[PBEsol ΔSCF on r²SCAN geometries] h-BN, point defect N_{B}, at the measured lattice, charge 0, atom: B with 3 N at 1.44 to 1.45 Å, 2.5 Å from the defect (remark: such values missed their lab check, which had only other elements): E_B(B 1s) − E_B(B 1s, perfect crystal) = 0.11 eV
[r²SCAN+rVV10] SiMe(NMe2)3 adsorbed on α-cristobalite SiO2(101) with 4.9 single silanols per nm², coverage 0.61 per nm², intact: shortest hydrogen bond donated by surface O-H groups, H···N distance = 1.56 angstrom, largest change in silicon-nitrogen bond length on adsorption = 0.058 angstrom, largest change in carbon-nitrogen bond length on adsorption = 0.025 angstrom, largest change in silicon-carbon bond length on adsorption = -0.010 angstrom
[harmonic transition-state theory on RPBE//rev-vdW-DF2] NH3* + O* → NH2* + OH* on Si-terminated RhSi(011) (MnP-type, b < a < c): log10 k_b (s⁻¹ per site, unit coverages) at 300 °C = 1.5
[r²SCAN+rVV10] initially clean Ge(100)-p(2×2) with buckled dimers after adsorption of 6.3 Br atoms per nm², reaction 1/2 Br2(g) → Br(surface), A = 1.28 nm² per surface cell (remark: this method missed its lab check on metals): average reaction energy from zero to this coverage = -1.99 eV, mean energy of reaction for raising the coverage from 4.7 per nm² to this value = -2.08 eV
[r2SCAN] corundum (Al2O3), H_{i}–H_{i} pair, charge +2, C1 symmetry, local vibrational mode: the highest of 6, mainly a stretch of O-H: fraction of the mode's kinetic energy on the other of the two defect H atoms = 0.93, mode kinetic energy fraction on O at 0.99 Å from the defect's H = 0.06, angle of the mode eigenvector to the crystallographic c axis at the second of the defect's two hydrogen atoms = 37 °
[PBEsol] fully strained (unrelaxed in-plane) epitaxial Fe layer on Cu(111) (remark: the same calculation in r2SCAN+rVV10 missed its lab check on wetting): film growth energy per atom for ML 1 with unstrained bulk metal as the reference (negative sign = wetting) = 0.62 eV, film growth energy per atom for monolayer 2, referenced to the relaxed bulk metal = 0.09 eV, film growth energy per atom for monolayer 3, referenced to the relaxed bulk metal = 0.14 eV, formation energy of the first monolayer per unit area, from the bulk metal and the bare substrate = 1.80 J/m², binding energy per atom of the first monolayer relative to free atoms (positive = bound) = 5.04 eV, subsurface burial energy of the first monolayer, per atom (negative if burial is favored) = -0.25 eV
[ωB97M-V with measured sublimation enthalpies and rev-vdW-DF2's formation energy of the solid] reaction W((CH3)3CN)2(N(CH3)2)2(g) + Si2H6(g) → WSi2(s) + 2 CH3C(CH2)CH3(g) + 2 CH3NCH2(g) + 2 H2(g) + 2 NH3(g) (remark: this method missed its lab check): heat of reaction at 298 K (ΔH) = 0.20 eV
[RPBE//r²SCAN+rVV10] 2×1-reconstructed Si(100) with OH and H sharing each dimer and no alternation of the OH side along the row, reaction O-H* + O-SiH2Cl* → (O)2SiH2* + HCl (later ligand exchange; following O-H* + SiH2Cl2 → O-SiH2Cl* + HCl; the grafted Si is bonded to one O of the surface), lateral cell area of 1.18 nm² (remark: r2SCAN+rVV10 missed its lab check on barriers): forward reaction barrier, E_a,fwd = 1.33 eV, reverse activation barrier measured from the adsorbed final state = 0.92 eV